Computed values

Within transition-state theory on CCSD(T)//PBE0-D3(BJ), the gas-phase reaction P(OtBu)3 + NH3 → P(NH2)(OtBu)2 + tBuOH (remark: not checked against measurements; the barrier from the reactants' complex may be much higher) is found to have a log10(k′/s⁻¹), with k′ the pseudo-first-order rate constant at 100 Pa co-reactant and 200 °C of -15.9, a log10(k′/s⁻¹), with k′ the pseudo-first-order rate constant at 100 Pa co-reactant and 300 °C of -12.8 and a log10(k′/s⁻¹), with k′ the pseudo-first-order rate constant at 100 Pa co-reactant and 400 °C of -10.6.

Within PBEsol + defect scattering theory, Cl substituting for W in an off-center position in tungsten silicide W$_{5}$Si$_{3}$ [I4/mcm, no. 140] (the 16k W site) (remark: not checked against measurements; spin-orbit coupling would change it) is found to have an orientationally averaged specific residual resistivity (dilute limit) of 52.6 μΩ cm per at.%.

Y,Ta-codoped polar orthorhombic HfO$_{2}$ (Pca2₁) with 3.12% Y and 3.12% Ta on the cation sites (fully relaxed at zero stress, one Hf$_{30}$YTaO$_{64}$ special quasirandom structure, uniform switching path that exchanges the polar and spacer layers) was studied in HSE06 on r²SCAN+rVV10 geometries (remark: not checked against measurements; may be too low, as this method's own top may lie elsewhere; another path to the same state is lower), where its ferroelectric switching barrier equals 41.6 meV per formula unit.

Within r²SCAN+rVV10, an unsupported (101) nanosheet comprising 8 cationic layers of orthorhombic Pca21-HfO$_{2}$ (polar axis along c, 1×2 cell, OH⁻ added to the positive face and H⁺ to the negative face, 1 of each per 73 Å² cell) (remark: not checked against measurements; sensitive to the arrangement of H; the k-mesh can miss a band edge) is found to have an ionization potential of the positively poled surface of 5.30 eV, an IP on the negative side of the polarization of 6.23 eV, an electron affinity of the positive polar surface of 2.19 eV, an EA of the negatively polarized surface of 3.12 eV and a calculated VBM–CBM gap (counting any surface states) of 3.11 eV.

The reaction O-[C5H13O2Si]* + HfCl4 → O-HfCl3* + [C5H13O2Si]Cl* at a full inhibitor layer of trimethoxy(propyl)silane (bound by Si(nPr)(OMe)3 + H* → SiC5H13O2* + CH4O; 2.0 per nm²) on amorphous TiO2 with 4.1 OH per nm² (1.46 nm² cell, gas at 10 Pa) was studied in transition-state theory on r²SCAN+rVV10 (remark: not checked against measurements; from a constrained structure, not a true saddle; one patch of a glass that a learned potential made; the top may be a constrained point on the way into the layer; with estimated vibrations), where its base-10 logarithm of the Arrhenius A factor for reaction from the adsorbed precursor state in s⁻¹ at 250 °C equals 14.1 and its log k (base 10, k in s⁻¹) for the surface reaction from the adsorbed state at 250 °C equals 3.8.

Within r²SCAN+rVV10, the etch step HF(g) → F (on 1 Pt) + H (on 1 Pt) (HF breaking its H-F bond) on bare Pt(111) surface (1.07 nm² surface cell) (remark: not checked against measurements; its electronic state is in doubt) is found to have an activation energy E$_{a}$, referenced to the adsorbed state of 0.74 eV, a TS energy relative to separated reactants of 0.50 eV, a reverse activation energy of 0.34 eV and an overall activation energy, taken as the largest climb from any state to a later one of 0.74 eV.

a single Mo adatom on Mo(110) with Zr in a quarter of its top layer was studied in r²SCAN+rVV10 (remark: this method missed its lab check on metal adatoms; the added element's arrangement is assumed), where its adatom adsorption energy E$_{ads}$ (gas-phase atom as zero, negative if bound) equals -4.926 eV.

Within optB88-vdW//r²SCAN+rVV10, the reaction HfCl4 → HfCl3* + Cl* at a full inhibitor layer of 1,3-dimethylimidazol-2-ylidene (bound by IMe → C5H7N2* + ½ H2; 3.8 per nm²) on bare Ru(0001) surface (1.57 nm² supercell) (remark: not checked against measurements) is found to have an E(adsorbed products) − E(separated reactants) of 0.81 eV.

Within harmonic transition-state theory on optB88-vdW//rev-vdW-DF2, the reaction CO* → C* + O* on Si-terminated CoSi2(111) precovered with 16.1 Si per nm² (1.12 nm² cell) (remark: the same calculation in rev-vdW-DF2 missed its lab check on clean surfaces' barriers) is found to have a log10(k$_{f}$/s⁻¹) at 200 °C of -5.3, a log10(k$_{f}$/s⁻¹) at 300 °C of -2.4, a log10(k$_{f}$/s⁻¹) at 400 °C of -0.3 and a log10 of the reactive uptake coefficient per gas-surface collision at T = 300 °C of -16.4.

gaseous BiMe2 (name: dimethylbismuth) was studied in ωB97M-V//ωB97X-D3(BJ), where its Bi 6p contribution to the hole orbital after ionisation without geometry relaxation equals 95 %, its H 1s contribution to the hole orbital after ionisation without geometry relaxation equals 4 % and its root-mean-square radius of the orbital emptied on vertical ionisation equals 1.8 angstrom.

Within ωB97M-V/SMD//B3LYP-D4 with no outer waters, the aqueous conversion of [Ni(H3SiO4)2(H2O)4] (octahedral, triplet, ligand bound by 1 O and 1 OH, protonated at O ×5 and coordinated O) to [Ni(H3SiO4)2(H2O)3] (octahedral, triplet, ligand bound by 2 O and 1 OH, protonated at O ×5 and coordinated O) (balanced by liquid water; ligand, in any protonation state: silicate) (remark: not checked against measurements) is found to have a ΔG⦵ at 25 °C of 5.0 kJ/mol.

the gas-phase ion-pair formation e⁻ + SiHF2Br → SiF2Br⁺ + H⁻ + e⁻ was studied in PBE0-D3(BJ)//ωB97X-D3(BJ) (remark: not checked against measurements), where its thermodynamic threshold energy at 0 K equals 11.76 eV.

Within RPBE+D4, N at the coincidence interface of Cu(111) with two sheets of graphene (one solute atom per 0.66 nm², matched at 12:13 surface cells, rotated by 16.1°, graphene strained by -1.5% and -1.5%) (remark: the same calculation in r2SCAN missed its lab check; an idealized interface, with no sites tried inside the graphene) is found to have a strengthening/embrittling energy per solute atom in the Rice-Wang model (solute on the cleaved graphene face, embrittling when negative) of 2.95 eV.

the gas-phase dissociation Te(vinyl)2⁻ → Te(vinyl)⁻ + C2H3 was studied in ωB97M-V//ωB97X-D3(BJ) (remark: not checked against measurements; the ion is at best metastable), where its 0 K dissociation energy equals 0.34 eV.

An O atom (bonded to C and Al; accepting 2 H bonds from N) of intact adsorbed AlMe2(OiPr) on (0001) surface of β-Si$_{3}$N$_{4}$ with NH$_{2}$ and NH coverages of 6.0 and 6.0 nm⁻² (0.67 nm⁻² coverage) was studied in HSE06 ΔSCF on r²SCAN+rVV10 geometries (remark: not checked against measurements), where its O 1s core-electron binding energy shift (ΔCEBE) from O bonded to both C and Al in an isolated (CH3)2AlOCH(CH3)2 molecule equals -2.18 eV.

A tantalum interstitial in 4H-SiC was studied in DD-RSH-CAM, where its closest tantalum–carbon distance, charge state +5 equals 2.00 angstrom, its closest tantalum–carbon distance, charge state +4 equals 1.95 angstrom, its closest tantalum–carbon distance, charge state +3 equals 1.92 angstrom, its closest tantalum–carbon distance, charge state +2 equals 2.03 angstrom, its closest tantalum–carbon distance, charge state +1 equals 2.11 angstrom and its closest tantalum–carbon distance, charge state 0 equals 2.19 angstrom.

An O atom (bonded to 2 In and 2 Zn at 1.92 to 2.19 Å) in amorphous oxide with a metal composition of In:Ga:Zn = 3:1:2 (sample 5, generated by quenching, no defect introduced) was studied in DFT-r2SCAN (remark: such values missed their lab check; a learned potential made the glass), where its ¹⁷O quadrupole coupling C_Q (eQV_zz/h) equals -2.74 MHz and its electric-field-gradient (EFG) asymmetry η equals 0.15.

Within DFT-r2SCAN, oxygen vacancy with incorporated sulfur near the interface between amorphous Al$_{2}$O$_{3}$ and the amorphous InGaZnO$_{4}$ beneath it (depth in a-InGaZnO$_{4}$ = 0.7 Å, relative to interface 2) (remark: one site in one model; a lower structure may be missing; includes a wider rearrangement of the stack; an unsure charge correction; not checked against measurements) is found to have a passivation reaction energy (negative if exothermic) exchanging atoms with orthorhombic S8 (Fermi level at mid-gap of amorphous InGaZnO4) of -0.39 eV and an energy of the passivation reaction with H$_{2}$S that releases H$_{2}$ (negative = exothermic), E$_{F}$ at midgap of amorphous InGaZnO$_{4}$ of -0.11 eV.

Within DFT-PBEsol, CrB-type CaSi [Cmcm, no. 63] (remark: not checked against measurements) is found to have a (ρ₀λ)_a, constant mean free path of 25.0 ×10⁻¹⁶ Ω m², a ρ₀λ product along b (constant mean free path approximation) of 40.5 ×10⁻¹⁶ Ω m², a c-axis ρ₀λ figure of merit in the constant-mean-free-path approximation of 17.1 ×10⁻¹⁶ Ω m² and an orientation-averaged ρ₀λ figure of merit in the constant-mean-free-path approximation of 24.4 ×10⁻¹⁶ Ω m².

Within HISS, a fluorine interstitial paired with a lattice vacancy in Si (total spin moment of 1 μB in the 0 charge state and 2 μB in the -1 charge state) (remark: the spin is unsure; this method missed its lab check) is found to have a (1-/0) level relative to the valence band maximum of 1.11 eV and a (1-/0) level's depth below the conduction band minimum of 0.31 eV.

the molecular O$_{2}$ interstitial defect in amorphous GaZnO (Ga/Zn = 2/1) (void-adjacent site, q = 0 geometry: triplet O$_{2}$, d(O–Zn) = 2.44 Å, no metal bond on the second O, E$_{F}$ = E$_{CBM}$, referenced to gas-phase O$_{2}$) was studied in HISS (remark: a learned potential made the glass; not checked against measurements, and a related check on crystals missed; without dispersion; one site in one model), where its E^f (q = 0) equals 0.65 eV, its E^f (q = -1) equals -0.65 eV and its E^f (q = -2) equals -1.79 eV.

Within PW6B95-D3(BJ)//ωB97X-D3(BJ), the gas-phase reaction Al(CH$_{3}$)$_{2}$Cl + HCl → Al(CH$_{3}$)Cl$_{2}$ + CH$_{4}$ (remark: the same calculation in ωB97M-V missed its lab check on activation energies) is found to have an enthalpic barrier at 298 K from infinitely separated reactants along the singlet reaction path of 2.5 kJ/mol.

A Ga atom (neighbours O at 1.84, 1.85, 1.88 and 1.89 Å; nearest metal Ga at 3.14 Å; 4.55 Å from the defect) at an O vacancy (charge +1; the missing O was bonded to 1 In and 1 Ga; nearest metals Ga at 1.9 Å, In at 1.9 Å, Ga at 2.7 Å, Zn at 3.0 Å and Ga at 3.6 Å) in amorphous oxide with a metal composition of In:Ga:Zn = 1:4:1 was studied in LAK on r²SCAN geometries (remark: not checked against measurements; a learned potential made the glass; the isotropic part lacks core polarization; this form is never the stable one in HSE06), where its a$_{iso}$ for ⁶⁹Ga equals 41.9 MHz, its smallest-magnitude ⁶⁹Ga A-tensor principal value equals 39.5 MHz, its intermediate-magnitude ⁶⁹Ga A-tensor principal component equals 39.8 MHz and its largest-magnitude principal value of the ⁶⁹Ga hyperfine tensor equals 46.4 MHz.

Within rev-vdW-DF2, the band of the symmetric N-H stretch of NH2 bonded to Si (4 modes per cell) at the reacting site after the step N-H* + HfCl4 → N-HfCl3* + HCl on NH$_{2}$-functionalized (101) face of α-cristobalite SiO$_{2}$ (4.9 groups/nm²) (cell area 1.6 nm²) (remark: not checked against measurements; one of several forms of this termination; the product may have lower forms) is found to have an IR intensity per cell with the field normal to the surface of 17 km/mol.

the reaction TaCp(CO)2* → Ta(CO)2* + (Cp)* on Al-terminated Al3Ta(110) was studied in harmonic transition-state theory on r²SCAN+rVV10//rev-vdW-DF2 (remark: the same calculation in rev-vdW-DF2 missed its lab check on barriers; a much lower path may exist; DFT didn't follow the whole path), where its log10(k$_{f}$/s⁻¹) at 200 °C equals -8.0, its log10(k$_{f}$/s⁻¹) at 300 °C equals -4.0, its log10(k$_{f}$/s⁻¹) at 400 °C equals -1.2 and its 300 °C reverse rate constant per site at unit coverages, log10(k/s⁻¹) equals 6.4.

self-trapped holes (peroxide, charge state +2) in amorphous In-Zn-O (In:Zn = 5:1) (on atoms within a few Å of an O site at the VBM, initially bonded to Zn (1.90 Å), In (2.09 Å) and In (2.22 Å)) was studied in DFT-r2SCAN (remark: a learned potential made the glass; not checked against measurements, and a related check on crystals missed; one site in one model), where its (0/2+) level's depth below the conduction band minimum equals 0.72 eV and its (0/2+) level relative to the valence band maximum equals 0.30 eV.

The removal of one surface atom as Cu(g) on initially clean Cu(111) after adsorption of 4.6 H atoms per nm² (0.66 nm² surface cell) was studied in rev-vdW-DF2//r²SCAN+rVV10 (remark: not checked against measurements; an upper bound), where its energy required for removal at the least strongly held site found, any ligands being taken from the surface equals 4.29 eV.

oxygen vacancy with incorporated hydrogen near the interface between amorphous HfO$_{2}$ and the amorphous In$_{3}$GaZn$_{2}$O$_{8}$ beneath it (depth in a-In$_{3}$GaZn$_{2}$O$_{8}$ = 1.2 Å, relative to interface 1) was studied in DFT-r2SCAN (remark: one site in one model; the defect moves or rebonds away from this site; a lower structure may be missing; the passivant doesn't stay bonded at the defect; not checked against measurements), where its hydrogen binding energy with respect to interstitial H 6.3 Å into amorphous In$_{3}$GaZn$_{2}$O$_{8}$ (positive = bound), Fermi level in the middle of the amorphous In$_{3}$GaZn$_{2}$O$_{8}$ band gap equals -1.49 eV and its binding energy of H relative to interstitial H at 6.3 Å into the amorphous In$_{3}$GaZn$_{2}$O$_{8}$, positive for bound, E$_{F}$ at the a-In$_{3}$GaZn$_{2}$O$_{8}$ CBM equals -0.31 eV.

Within PBE0-D3(BJ) on r²SCAN+rVV10 geometries, the reaction Si-N + HF → Si-F + H-N of one molecule with one Si-N bond in a-SiCN:H with 21 at.% H (modeled as Si$_{46}$N$_{32}$C$_{26}$H$_{28}$) (attack at Si bearing 2 N and 2 C, one 1.73 Å bond chosen as representative, leaving N attached to 3 Si with its other bonds 121° and 122° from it) (remark: not checked against measurements; the glass is a bond-switching model; this glass's gap and easiest reactions may be those of defects) is found to have a pre-reactive complex energy relative to the separated reactants (free molecule and empty glass) of -0.29 eV.

the Σ5 (210)[001] symmetric tilt grain boundary in θ-CuAl2 was studied in r²SCAN + Landauer transport (remark: this method missed its lab check on pure metals' clean boundaries; may include another fault beside the boundary), where its Sharvin-corrected specific resistance equals 0.615 fΩ m², its average reflection probability R equals 36.0 % and its ballistic Landauer conductance per unit area equals 0.5857 ×10¹⁵ S/m².

the zirconium aluminum carbide Zr$_{2}$Al$_{4}$C$_{5}$ [R-3m, no. 166] (r2SCAN-optimized geometry) was studied in PBEsol + Boltzmann transport with a constant mean free path (remark: not checked against measurements), where its transverse orbital magnetoresistance ratio averaged over three axes for field times mean free path of 100 T nm equals 2.1 %, its transverse orbital magnetoresistance ratio averaged over three axes for field times mean free path of 1000 T nm equals 62 %, its longitudinal orbital magnetoresistance Δρ/ρ at Bℓ = 100 T nm, averaged over three axes equals 0.72 % and its longitudinal orbital magnetoresistance Δρ/ρ at Bℓ = 1000 T nm, averaged over three axes equals 15 %.

the reaction Rh(cod)(Cp)* → Rh(Cp)* + cod* on Rh(211) (cod: 1,5-cyclooctadiene) was studied in rev-vdW-DF2 (remark: DFT didn't follow the whole path), where its breaking Rh-C bond distance at the TS equals 2.20 angstrom, its magnitude of the TS imaginary frequency with the slab atoms held fixed equals 46 cm⁻¹, its q$_{Bader}$(ads) at the TS equals -0.19 e and its ZPE correction to E$_{a}$,fwd equals -0.04 eV.